Calculations on the gas-phase dissociative ionization e⁻ + ZnH(OtBu) → Zn(OtBu) + H⁺ + 2 e⁻ with r2SCAN-D4//ωB97X-D3(BJ) (remark: not checked against measurements) yield a thermochemical threshold at 0 K of 16.97 eV.
Calculations on the gas-phase dissociative electron attachment e⁻ + MoCl2(OEt) → MoCl(OEt) + Cl⁻ with CCSD(T)//ωB97X-D3(BJ) (remark: not checked against measurements) yield a thermochemical threshold at 0 K of 0.68 eV.